α-cristobalite SiO₂(101) with 4.9 Q³ silanols/nm², adsorbed product of the step O-H* + Hf(MeCp)2Me(OMe) → O-Hf(MeCp)2Me* + MeOH, coverage = 0.61/nm2 | r²SCAN on r²SCAN+rVV10 geometries (remark: the product may have lower forms) | shift of the vacuum level by the adsorbate (relative to the adsorbate-free surface) -0.64 eV